Simulation summary

Al(CH3)F(ads) → Al(CH3)(ads) + F(ads) on the Rh(100) surface by RPBE//rev-vdW-DF2 → forward activation barrier from the adsorbed reactant 0.79 eV
CpH(ads) → Cp(ads) + H(ads) on Pt(111) by rev-vdW-DF2 (remark: this method missed its lab check) → forward activation barrier from the adsorbed reactant 0.78 eV, apparent activation barrier, referenced to the gas-phase reactant -1.59 eV
CF3C(O)2CHC(CF3)O(ads) → CF3C(O)2CC(CF3)O(ads) + H(ads) on the Ir(100) surface by RPBE//rev-vdW-DF2 → forward activation barrier from the adsorbed reactant 0.58 eV
reaction Ni(CH2CHCH2)2* → Ni(CH2CHCH2)* + CH2CHCH2* on Ni-terminated δ-Ni2Si(100) (axes b < a < c) precovered with 5.7 Cl per nm², A = 1.05 nm² by r2SCAN+rVV10//rev-vdW-DF2 (remark: the same calculation in rev-vdW-DF2 missed its lab check on clean surfaces' barriers; the saddle has no imaginary mode on a rigid slab; close to its periodic image, so may depend on the cell's size) → forward activation barrier from the adsorbed reactant 0.50 eV, apparent activation barrier, referenced to the gas-phase reactant -1.52 eV
hydrogen loss from adsorbed C2H5 (C2H5* → C2H4* + H*) on the Mo/Si-terminated (110) slab of tetragonal MoSi2 by rev-vdW-DF2 (remark: this method missed its lab check) → forward activation barrier from the adsorbed reactant 0.56 eV
CH3CC_ads → CH2CC_ads + H_ads on aluminum-terminated Ni2Al3(10-11) by RPBE//rev-vdW-DF2 → forward activation barrier from the adsorbed reactant 1.22 eV
reaction Sc(MeCp)* → Sc(cyclo[C(CH2)CHCHCHCH])* + H* on Sc/Si-terminated ScSi(010) (axes c < a < b) by RPBE//rev-vdW-DF2 (remark: the barrier may be too low, as DFT didn't follow the whole path) → forward activation barrier from the adsorbed reactant 0.65 eV
elementary step CH3OH* → CH2OH* + H* on CO-covered Mo(110) with 12.5 preadsorbed CO per nm², A = 1.12 nm² by rev-vdW-DF2 (remark: this method missed its lab check on clean surfaces' barriers) → forward activation barrier from the adsorbed reactant 1.06 eV, reverse activation barrier from the separately adsorbed products 0.74 eV, apparent activation barrier, referenced to the gas-phase reactant 0.56 eV, transition-state energy relative to that on the clean surface, both referenced to the gas phase 0.70 eV
reaction Ru(C6H6)(chd)* → Ru(chd)* + C6H6* on Ru(10-15) precovered with 5.9 NH per nm², 1.69 nm² cell, chd: 1,3-cyclohexadiene by RPBE//rev-vdW-DF2 (remark: the layer rearranges into a higher form than its reference, and a lower one may exist; the search may have missed a lower arrangement of the layer; the reactant is unbound in this method, so this means little) → forward activation barrier from the adsorbed reactant 0.64 eV
decomposition of ZrF* to Zr* and F* on Si-terminated ZrSi2(021) (c < a < b) by RPBE//rev-vdW-DF2 → forward activation barrier from the adsorbed reactant 1.78 eV
reaction HfHCpN* → HfH(Cp)* + N* on Hf/N-terminated HfN(100) by rev-vdW-DF2 (remark: this method missed its lab check) → forward activation barrier from the adsorbed reactant 2.83 eV
surface reaction Rh(CH2CHCH2)(CO)2* → Rh(CH2CCH2)(CO)2* + H* over MnP-structured RhSi(011), Si-terminated, axes b < a < c, with a preadsorbed Cl density of 7.6 per nm², A = 1.58 nm² by r2SCAN+rVV10//rev-vdW-DF2 (remark: the same calculation in rev-vdW-DF2 missed its lab check on clean surfaces' barriers; the layer rearranges into a higher form than its reference, and a lower one may exist; the barrier may be too low, as DFT didn't follow the whole path) → forward activation barrier from the adsorbed reactant 1.11 eV, apparent activation barrier, referenced to the gas-phase reactant -0.36 eV, transition-state energy relative to that on the clean surface, both referenced to the gas phase 0.82 eV